DFT results

the reaction CH3O* → CH3* + O* on N-terminated ε-TaN(10-11) by r²SCAN+rVV10//rev-vdW-DF2 (remark: the same calculation in rev-vdW-DF2 missed its lab check) => activation energy (Ea) relative to the adsorbed reactant state 1.37 eV
reaction of adsorbed SiH4 with adsorbed Br to form adsorbed SiH3 and adsorbed HBr on the Si-terminated (10-12) facet of TaSi2 by r²SCAN+rVV10//rev-vdW-DF2 (remark: not checked against measurements) => reaction energy at infinite separation of the adsorbed species 1.25 eV
Ru(cyclo[CCHCHCHCHCH])(chd)* → Ru(chd)* + cyclo[CCHCHCHCHCH]* on Ru(10-15), chd: 1,3-cyclohexadiene by RPBE//rev-vdW-DF2 (remark: this method puts whole depositions too far uphill) => reaction energy at infinite separation of the adsorbed species -0.25 eV
O vacancy near the nitrided SiO2/4H-SiC interface (polar faces), nitrided SiO2/4H-SiC(000-1) interface 2 (C face), 1.5 Å into the a-SiO2, site coordinated by 2 Si by r2SCAN (remark: one site in one model; a metastable level in HSE06; the same calculation in HSE06 missed its lab check) => thermodynamic transition level ε(+2/+1) relative to the 4H-SiC valence band maximum 0.25 eV, thermodynamic transition level ε(+1/0) relative to the 4H-SiC valence band maximum 0.18 eV
IrO2 (space group P42/mnm), F_i migration, highest-lying saddle-point configuration for fluorine migration in the [001] direction, with 4 Ir and 5 O beside the migrating atom by r2SCAN => F Bader charge -0.57 e, Bader atomic volume of fluorine 8.5 Å^3
HF adsorbed on Al-terminated γ-TiAl(110) by RPBE//rev-vdW-DF2 (remark: the same calculation in rev-vdW-DF2 missed its lab check; some starts fell apart, so it may be short-lived) => adsorption energy ΔE_ads (exothermic negative) -0.14 eV
the gas-phase dissociative electron attachment e⁻ + ZnH(OEt) → ZnH⁻ + OEt by r²SCAN-D4//ωB97X-D3(BJ) (remark: not checked against measurements; a structure keeps a stray imaginary mode) => 0 K thermochemical threshold energy 2.77 eV
(001) surface of SnF4, reaction Sn(py)* + 4 F* → Sn vacancy + SnF4(py)(g) (py = pyridine) at a top Sn atom (originally bonded to 6 F), 1.65 nm² surface cell by r²SCAN+rVV10 (remark: not checked against measurements) => E_des of the etch product 5.00 eV
gaseous Ir(CO)(PH3), name: carbonyl(phosphine)iridium by B2GP-PLYP-D3(BJ)//ωB97X-D3(BJ) (remark: not checked against measurements; includes a large, rough spin-orbit shift) => AIE 7.61 eV, VEA 1.04 eV, adiabatic electron affinity (AEA) 1.49 eV
charge-compensated Pb-doped tetragonal Hf0.5Zr0.5O2 (P42/nmc) with Pb on 6.25% of cation sites and vacancies on 3.12% of O sites, fully relaxed, single Hf15Zr15Pb2O62 SQS by r²SCAN+rVV10 (remark: not checked against measurements; the tetragonal cell is distorted, and is tetragonal only on average) => tr(ε∞)/3 4.98
CO2 on an initially clean (110) surface of RuAl, not dissociated, surface concentration 1.00E14 cm-2 by vdW-DF2 (remark: the same calculation in r2SCAN+rVV10 missed its lab check) => adsorbate binding energy Eb (more negative = stronger binding) -0.12 eV
SiHCl2* dissociation to SiHCl* + Cl* on Si-terminated IrSi(011) (cell axes ordered b < a < c) by harmonic transition-state theory on rev-vdW-DF2 (remark: this method missed its lab check on barriers) => log10 of the forward rate constant in s⁻¹ at 200 °C 11.7, log10 of the forward rate constant in s⁻¹ at 300 °C 11.9, log10 of the forward rate constant in s⁻¹ at 400 °C 12.0, log10 of the reverse rate constant in s⁻¹ at 300 °C, per site at unit coverages 8.4
zincblende CdS, Zr_Cd defect by r²SCAN with HSE06 band edges + a polaron self-interaction correction (remark: less sure for a partly filled d or f shell) => transition level ε(+2/+1) measured from the VBM 1.76 eV, transition level ε(+2/+1) measured down from the CBM 0.35 eV
(110) surface of molybdenum with a 2×1 superstructure of oxygen in threefold hollows at half-monolayer coverage, Al atom (in C2H6Al; bonded to 2 C, and to 2 O of the surface) of reacted AlMe3 (split into C2H6Al (on O) and CH3 (on Mo)), adsorbed at an areal density of 0.89/nm² by r²SCAN on r²SCAN+rVV10 geometries (remark: other products may be lower) => Al Bader charge (ground state) 2.35 e, Bader charge on Al in the core-hole state, including the charge of the hole 2.54 e, number of electrons gained by the adsorbate on core-hole formation from Bader analysis, which overestimates the charge transfer 0.41
Si(111) with one F on each top Si atom, etch step (*Si)3SiF + CF2(g) → (*Si)2SiF-CF2-*Si (CF2 inserting into the Si-Si back bond), 1.15 nm² surface cell by r²SCAN+rVV10 (remark: not checked against measurements) => E_ads of the reactant prior to reaction (more negative = stronger binding) -0.24 eV, reaction energy from the separated reactants to the product -1.22 eV
amorphous In-Ga-Zn oxide (In:Ga:Zn = 1:1:2), 90 O atoms, defect-free, quenched sample 1 by LAK on r²SCAN geometries (remark: such values missed their lab check; a learned potential made the glass) => mean absolute C_Q(¹⁷O) (all sites) 3.28 MHz, average magnitude of C_Q(¹⁷O) for the 40 O atoms bonded to 3 metals 4.32 MHz, average magnitude of C_Q(¹⁷O) for the 50 O atoms bonded to 4 metals 2.45 MHz
Si44O66 model of amorphous SiOₓ with x = 1.5, reaction Si-O + HF → Si-F + H-O of one molecule with one Si-O bond, at one 1.65 Å bond picked for a low product, with the attacked Si bonded to 2 O and 2 Si, and the leaving O to 2 Si at an angle of 153° to the bond, with the molecule beside it, before it reacts by r²SCAN+rVV10 (remark: the glass is a bond-switching model) => distance between the attacked Si and the leaving O 1.66 Å, separation between the Si under attack and the incoming molecule's F 4.47 Å, separation between the incoming molecule's F and the transferred H 0.95 Å, distance between the leaving O and the transferred H 4.60 Å
NaCl-type YSb, crystal structure from r2SCAN by r²SCAN + SOC + Boltzmann transport with a constant mean free path (remark: not checked against measurements; without dispersion, so weakly bound layers or chains may lie too far apart) => orbital contribution to the transverse MR ratio (3-axis avg., B·λ = 100 T·nm) 1.5 %, orbital contribution to the transverse MR ratio (3-axis avg., B·λ = 1000 T·nm) 87 %, orbital Δρ∥/ρ0 averaged over three axes at Bℓ = 100 T·nm 0.061 %, orbital Δρ∥/ρ0 averaged over three axes at Bℓ = 1000 T·nm 1.3 %
HfF2(NH2)⁻ formation by gas-phase elimination of atomic F from HfF3(NH2)⁻ by ωB97M-V//ωB97X-D3(BJ) (remark: not checked against measurements) => fragmentation energy at 0 K 6.17 eV
orthorhombic (oIII, Pca2_1) ZrO2 with 3.12% of its oxygen sites left vacant without charge compensation, Zr32O62 supercell, +2% biaxial strain in the (001) film plane, monodomain, long axis in direction 1 and fluorite-referenced polarization in direction 3 by PBEsol (remark: not checked against measurements) => substrate-clamped piezoelectric constant d33,f in the out-of-plane direction -8.66 pm/V
bare W(110) slab, reaction [CH3O3S]* + MoCl5 → Cl* + [CH3O3S]MoCl4* at a full inhibitor layer of methanesulfonic acid (bound by MeSO3H → CH3SO3* + ½ H2; 6.1 per nm²), less one molecule per cell,, A = 1.48 nm², P = 10 Pa by transition-state theory on rev-vdW-DF2//r²SCAN+rVV10 (remark: not checked against measurements; the product can fall back, so it assumes a further step that takes 1 s; the reference layer relaxed to a lower form; with estimated vibrations) => log10 of the net rate per site in s⁻¹ at 250 °C, ignoring competing reactions -16.2, log10 of the net rate per site in s⁻¹ at 400 °C, ignoring competing reactions -13.6, log10 of the net rate per site in s⁻¹ at 550 °C, ignoring competing reactions -13.6
isolated neutral K–Cu atom pair, lowest-lying state found, classical elastic scattering, repulsive part of the interaction, Cu initially at rest, vs. K lab kinetic energy by scalar-relativistic r²SCAN (remark: not checked against measurements) => stopping cross section due to elastic nuclear collisions at 162 eV 242 eV Å², stopping cross section due to elastic nuclear collisions at 485 eV 430 eV Å², stopping cross section due to elastic nuclear collisions at 1615 eV 765 eV Å², stopping cross section due to elastic nuclear collisions at 4846 eV 1120 eV Å²
cation-codoped polar orthorhombic ZrO2 containing Lu (3.12% of cation sites) and Nb (3.12% of cation sites), zero stress, one Zr30LuNbO64 SQS supercell, coherent switching path through the t-phase by LDA (remark: the same calculation in r2SCAN+rVV10 missed its lab check; real films switch at far lower fields) => intrinsic coercive field from the maximum slope of the switching path, forward 10.8 MV/cm, intrinsic Ec from the steepest slope of the path (backward) 10.9 MV/cm
amorphous indium gallium zinc oxide with an atomic ratio of In:Ga:Zn = 1:4:1, O atom (bonded to 2 Ga and 1 Zn; 3.86 Å from the defect) at interstitial H (charge +1; as a hydroxyl; nearest metals In at 2.5 Å, In at 2.7 Å, Ga at 3.0 Å, In at 3.2 Å and In at 3.3 Å) by HSE06 on r²SCAN geometries (remark: such values missed their lab check; a learned potential made the glass) => electric quadrupole coupling constant C_Q of the O-17 nucleus 5.25 MHz
amorphous In-Ga-O with In:Ga = 1:1, O atom (bonded to 1 In and 2 Ga; 3.47 Å from the defect) at interstitial H (charge +1; as a hydroxyl; nearest metals In at 2.7 Å, Ga at 2.7 Å, In at 2.7 Å, Ga at 2.8 Å and In at 2.9 Å) by HSE06 on r²SCAN geometries (remark: such values missed their lab check; a learned potential made the glass; includes a lasting rearrangement of the glass) => electric quadrupole coupling constant C_Q of the O-17 nucleus 5.67 MHz
V_O near the a-HfO2/a-SiO2 interface, interface 1, depth 0.3 Å into a-HfO2, CN(Hf) = 1, CN(Si) = 1, Fermi energy at the a-HfO2 VBM, molecular O2 as reference by r2SCAN (remark: one site in one model; not checked against measurements) => E_form(q = +1) 4.01 eV, E_form(q = 0) 5.67 eV
surface reaction HCl(ads) → Cl(ads) + H(ads) on tetragonal MoSi2(112) (Si-terminated, F precoverage 9.7 nm⁻²), surface cell area 1.24 nm² by harmonic transition-state theory on optB88-vdW//rev-vdW-DF2 (remark: the same calculation in rev-vdW-DF2 missed its lab check on clean surfaces' barriers; the surface itself rearranges; the layer rearranges into a higher form than its reference, and a lower one may exist; may include a further rebuilding of the surface) => log10 of the reverse rate constant in s⁻¹ at 300 °C, per site at unit coverages 2.6
dried amorphous SiO2, with strained, exposed Si and 1.4 free OH per nm², C atom (in C6H10; bonded to 2 C, and to Si of the surface) of reacted 3-hexyne (inserted into a surface Si-O bond), coverage 0.69 per nm² by r²SCAN+rVV10 (remark: one small patch, and a learned potential made the glass; the surface is metastable, as it has a lower form; other products may be lower) => min. C-C bond distance 1.34 Å, upper end of the C–C bond-length range 1.51 Å, length of the C-Si bond to the substrate 1.82 Å, perpendicular height above the outermost heavy atom of the adsorbate-free substrate 0.0 Å
aqueous conversion of [Ce(SO4)2(H2O)6]⁻ (tricapped trigonal prismatic, doublet, ligand bound by 3 sulfuryl O) to [Ce(SO4)2(H2O)7]⁻ (capped square antiprismatic, doublet, ligand bound by 2 sulfuryl O), balanced by liquid water; ligand, in any protonation state: sulfate by r²SCAN-D4/SMD//B3LYP-D4 with no outer waters (remark: not checked against measurements; Ce's f orbital was held fixed, which can move it by several kJ/mol) => ΔG°(25 °C) 13.8 kJ mol⁻¹
MgO (rock salt), (111) film at 0% biaxial strain, space group Fm-3m, pseudocubic axes a ≤ b ≤ c, single domain at 0 K and fixed strain by LDA (remark: not checked against measurements; r2SCAN+rVV10 misses the rise in permittivity seen in real (Be,Mg)O films) => mean static relative permittivity 9.42, total (electronic + ionic) out-of-plane dielectric constant 9.42, εs along a 9.42, static relative permittivity along the b axis 9.42, static relative permittivity along the c axis 9.42
hydroxylated monoclinic ZrO2 (-111) surface with a bridging OH density of 4.5 nm⁻², reaction [C2H5O]* + HfCl4 → Cl* + [C2H5O]HfCl3* at a full inhibitor layer of ethanol (bound by EtOH + OH* → C2H5O* + H2O; 4.5 per nm²), 1.33 nm² supercell by HSE06-D3(BJ)//r²SCAN+rVV10 (remark: not checked against measurements; from a constrained structure, not a true saddle) => apparent activation energy relative to the separated reactants -0.73 eV
reaction Al(N(CH3)2)(acac)* → Al(acac)* + N(CH3)2* on Al-terminated θ-CuAl2(001), acac: acetylacetonate by RPBE//rev-vdW-DF2 => activation energy (Ea) relative to the adsorbed reactant state 1.23 eV